TaScO<sub>4</sub> (Cmmm) by WC → enthalpy of formation -3.39 eV atom⁻¹
NaSbTe2 (R-3m) by DFT-PBE → enthalpy of formation -0.46 eV atom⁻¹
CaF2-type CoSi<sub>2</sub> by PW91 → enthalpy of formation -0.40 eV atom⁻¹; vs lab value: formation enthalpy -24.6 kcal/mol (298 K)
GeMnFe3O7 (P63) by PBE+U → enthalpy of formation -1.76 eV atom⁻¹
ordered Ga<sub>0.75</sub>Al<sub>0.25</sub>P<sub>0.875</sub>As<sub>0.125</sub> (P3m1) by PET-OMat-S (machine-learned potential) → enthalpy of formation -0.45 eV atom⁻¹
Al<sub>2</sub>PtTi (Pmn2<sub>1</sub>) by MS2 (remark: doubtful: it includes the strain energy of another functional's geometry) → enthalpy of formation -0.72 eV atom⁻¹
tetragonal HfO<sub>2</sub> by PW91 (remark: doubtful: it includes the strain energy of another functional's geometry) → enthalpy of formation -3.48 eV atom⁻¹; vs lab value: HfO2 (phase not stated): formation enthalpy -266 kcal/mol, or -3.84 eV/atom (298 K)
CrRb<sub>3</sub>F<sub>7</sub> (P4/mbm) by PBE+U → enthalpy of formation -2.96 eV atom⁻¹
Al<sub>6</sub>TaW (C2/m) by PET-OMAD-S (machine-learned potential) → enthalpy of formation -0.22 eV atom⁻¹
beta-Mg3As2 (P-3m1) by PET-OMAD-S (machine-learned potential) → enthalpy of formation -0.61 eV atom⁻¹; vs lab value: Mg3As2 (phase not stated): formation enthalpy -440 kJ/mol (298 K, Knudsen effusion mass spectrometry)
Hf<sub>3</sub>P<sub>2</sub>S<sub>3</sub> (P-62m) by MS2 (remark: doubtful: it includes the strain energy of another functional's geometry) → enthalpy of formation -1.18 eV atom⁻¹
Mn9PtNi2 (P4/mmm) by PET-OMat-S (machine-learned potential) (remark: not the ground state) → enthalpy of formation -0.10 eV atom⁻¹
WVTi<sub>3</sub>C<sub>5</sub> (R3m) by AM05 → enthalpy of formation -0.64 eV atom⁻¹
CsMn4O8 (I4/m) by PBE+U → enthalpy of formation -1.89 eV atom⁻¹
Ga<sub>2</sub>NAs (Cm) by DFT (LDA) (remark: doubtful: it includes the strain energy of another functional's geometry) → enthalpy of formation -0.29 eV atom⁻¹
Cs2PtH3F3 (Fmm2) by DFT (LDA) (remark: doubtful: it includes the strain energy of another functional's geometry) → enthalpy of formation -1.47 eV atom⁻¹
alpha-Ga<sub>4</sub>GeO<sub>8</sub> (C2/m) by DFT (r2SCAN) → enthalpy of formation -2.05 eV atom⁻¹
CdGa2O4 (Cc) by DFT-PBEsol → enthalpy of formation -1.62 eV atom⁻¹; vs lab value: CdGa2O4 (cubic): formation enthalpy -1355.6 kJ/mol (298 K)
AlGa<sub>2</sub>In<sub>3</sub>As<sub>6</sub> (Cm) by MACE-MPA-0 (machine-learned potential) → enthalpy of formation -0.30 eV atom⁻¹
Al2GeSiO7 (Cm) by DFT-PBE (remark: doubtful: it includes the strain energy of another functional's geometry) → enthalpy of formation -2.45 eV atom⁻¹
GeAl (Cmmm) by DFT (LDA) → enthalpy of formation 0.20 eV atom⁻¹
TaZrC<sub>2</sub> (P4/mmm) by revPBE → enthalpy of formation -0.81 eV atom⁻¹
SnO, sheet by PBE+D3 → enthalpy of formation -1.12 eV atom⁻¹
Ti<sub>2</sub>CS<sub>2</sub> (I4/mmm) by DFT (r2SCAN) (remark: doubtful: it includes the strain energy of another functional's geometry) → enthalpy of formation -0.92 eV atom⁻¹
MoN (P6<sub>3</sub>/mmc) by DFT-PBE (remark: doubtful: it includes the strain energy of another functional's geometry) → enthalpy of formation -0.41 eV atom⁻¹; vs lab value: MoN (phase not stated): formation enthalpy -70 kJ/mol
HgCd<sub>5</sub>Se<sub>2</sub>Te<sub>4</sub> (P3m1) by DFT-PBE → enthalpy of formation -0.44 eV atom⁻¹
ordered NbAs<sub>0.75</sub>P<sub>0.25</sub> (P1), P1 order with 50% unlike pairs by DFT-PBEsol → enthalpy of formation -0.84 eV atom⁻¹
Cu<sub>2</sub>NI (I-4m2) by DFT (LDA) → enthalpy of formation 0.16 eV atom⁻¹
Hf3NbC4 (Pm-3m) by DFT-PBE → enthalpy of formation -0.90 eV atom⁻¹
LiSbO<sub>2</sub> (R-3m) by DFT-PBE → enthalpy of formation -1.20 eV atom⁻¹
Al6PAs3Sb2 (Pmm2) by PET-MAD-S 1.6+D3(BJ) (machine-learned potential) → enthalpy of formation -0.46 eV atom⁻¹
Al<sub>3</sub>CuNiCo (Pm) by MACE-MPA-0 (machine-learned potential) → enthalpy of formation -0.50 eV atom⁻¹